AlGa3PSb3 in Amm2, on the lattice of Ga3AlPAs3 by hybrid DFT (HSE06) → wavenumber of the lowest-lying optical phonon at the Brillouin zone centre (negative if imaginary) -35.38 1/cm
B19 IrW, -2.25% biaxial strain in the (010) plane by DFT (PBEsol) → wavenumber of the lowest-lying optical phonon at the Brillouin zone centre (negative if imaginary) 110.9 1/cm
half-Heusler HfIrAs in F-43m by PET-OMat-S (machine-learned potential) → wavenumber of the lowest-lying optical phonon at the Brillouin zone centre (negative if imaginary) 162.6 1/cm
Nb in Fddd, +1.5% biaxial strain in the (010) plane, other dimensions held by hybrid DFT (HSE06) → wavenumber of the lowest-lying optical phonon at the Brillouin zone centre (negative if imaginary) 33.20 1/cm
SnO in Pca21, at 2 GPa by DFT (LDA) → wavenumber of the lowest-lying optical phonon at the Brillouin zone centre (negative if imaginary) 87.42 1/cm
Ni5Ge in C2/m by DFT (r2SCAN) → wavenumber of the lowest-lying optical phonon at the Brillouin zone centre (negative if imaginary) 145.1 1/cm
CdAg2Ce in Fm-3m, on the lattice of CeAg2In by DFT (r2SCAN) (remark: doubtful) → wavenumber of the lowest-lying optical phonon at the Brillouin zone centre (negative if imaginary) 63.38 1/cm
MgAs2 in Pna21 by DFT (r2SCAN) → wavenumber of the lowest-lying optical phonon at the Brillouin zone centre (negative if imaginary) 39.61 1/cm, mean clamped-ion dielectric constant 7.823, direction-averaged n(0) 2.797
PtLa2Se in R-3m by rev-vdW-DF2 → wavenumber of the lowest-lying optical phonon at the Brillouin zone centre (negative if imaginary) 77.96 1/cm
Rb3TeF in Pm-3m, +1% biaxial strain in the (001) plane by DFT (PBEsol) → wavenumber of the lowest-lying optical phonon at the Brillouin zone centre (negative if imaginary) 45.53 1/cm
Ta2Pd in P4/nmm, +2.25% shear strain between [001] and [100] by DFT (r2SCAN) → wavenumber of the lowest-lying optical phonon at the Brillouin zone centre (negative if imaginary) 80.49 1/cm
Pb2Y in Cmcm, -1.5% biaxial strain in the (100) plane by DFT (PBEsol) → wavenumber of the lowest-lying optical phonon at the Brillouin zone centre (negative if imaginary) 37.82 1/cm
Al2In3As2P3 in Imm2 by DFT (r2SCAN) → wavenumber of the lowest-lying optical phonon at the Brillouin zone centre (negative if imaginary) 48.92 1/cm, mean phonon thermal conductivity κph at a temperature of 300 K 18.40 W m-1 K-1, average lattice thermal conductivity of the isotopically pure crystal at 300 K 18.42 W m-1 K-1
InTl3K2Br6 in C2, +1% biaxial strain in the (001) plane by DFT (PBEsol) → wavenumber of the lowest-lying optical phonon at the Brillouin zone centre (negative if imaginary) 24.51 1/cm, mean clamped-ion dielectric constant 4.409, direction-averaged n(0) 2.100
VTlCs2Se4 in I-42m, -2.25% uniaxial strain along [110], other dimensions held by hybrid DFT (HSE06) → wavenumber of the lowest-lying optical phonon at the Brillouin zone centre (negative if imaginary) 30.94 1/cm
TiSi3O8 in Cmmm by DFT (r2SCAN) → wavenumber of the lowest-lying optical phonon at the Brillouin zone centre (negative if imaginary) 156.5 1/cm, mean phonon thermal conductivity κph at a temperature of 300 K 25.74 W m-1 K-1, average lattice thermal conductivity of the isotopically pure crystal at 300 K 26.00 W m-1 K-1
SrThBr6 in R-3, on the lattice of SrThCl6 by hybrid DFT (HSE06) → wavenumber of the lowest-lying optical phonon at the Brillouin zone centre (negative if imaginary) 34.37 1/cm
Co2B in I4/mcm, at 8 GPa by PET-OMat-S (machine-learned potential) → wavenumber of the lowest-lying optical phonon at the Brillouin zone centre (negative if imaginary) 174.1 1/cm
CuPdAs in F-43m by PET-OMat-S (machine-learned potential) → wavenumber of the lowest-lying optical phonon at the Brillouin zone centre (negative if imaginary) 122.6 1/cm
AlYScN3 in P-3m1 by DFT (r2SCAN) → wavenumber of the lowest-lying optical phonon at the Brillouin zone centre (negative if imaginary) 84.57 1/cm, mean phonon thermal conductivity κph at a temperature of 300 K 5.904 W m-1 K-1, lattice thermal conductivity perpendicular to the c axis at 300 K 6.029 W m-1 K-1, c-axis phonon thermal conductivity κph at T = 300 K 5.654 W m-1 K-1, average lattice thermal conductivity of the isotopically pure crystal at 300 K 5.905 W m-1 K-1
Ag2Ga2Se3Te in C2 by DFT (PBEsol) → wavenumber of the lowest-lying optical phonon at the Brillouin zone centre (negative if imaginary) 24.38 1/cm
SnCuNi2 in I4/mmm by DFT (r2SCAN) → wavenumber of the lowest-lying optical phonon at the Brillouin zone centre (negative if imaginary) 147.1 1/cm
InGaSSe in P63mc by HSE06+D3(BJ) → wavenumber of the lowest-lying optical phonon at the Brillouin zone centre (negative if imaginary) 21.55 1/cm
TaGa in Cmcm by DFT (r2SCAN) → wavenumber of the lowest-lying optical phonon at the Brillouin zone centre (negative if imaginary) 79.88 1/cm
Zr2CSb in P63/mmc by DFT (r2SCAN) → wavenumber of the lowest-lying optical phonon at the Brillouin zone centre (negative if imaginary) 79.80 1/cm
Ga4In2NP4As in P1, -1% biaxial strain in the (100) plane by PET-OMAD-S+D3(BJ) (machine-learned potential) → wavenumber of the lowest-lying optical phonon at the Brillouin zone centre (negative if imaginary) 52.07 1/cm
SnNi2 in Fd-3m by SevenNet-0 (machine-learned potential) → wavenumber of the lowest-lying optical phonon at the Brillouin zone centre (negative if imaginary) -33.64 1/cm
Ta5C2Ge2Sn in R3m by DFT (r2SCAN) → wavenumber of the lowest-lying optical phonon at the Brillouin zone centre (negative if imaginary) -46.49 1/cm
Cd2Pb3S2Se3 in R3m by DFT (LDA) → wavenumber of the lowest-lying optical phonon at the Brillouin zone centre (negative if imaginary) 37.78 1/cm
AuAgIn in P4/nmm by DFT (PBEsol) → wavenumber of the lowest-lying optical phonon at the Brillouin zone centre (negative if imaginary) 46.42 1/cm
ZrTiZn4 in F-43m, +1.5% biaxial strain in the (001) plane by DFT (PBEsol) → wavenumber of the lowest-lying optical phonon at the Brillouin zone centre (negative if imaginary) 97.20 1/cm
Mn2LiIO6 in R3 by DFT (r2SCAN) → wavenumber of the lowest-lying optical phonon at the Brillouin zone centre (negative if imaginary) 122.1 1/cm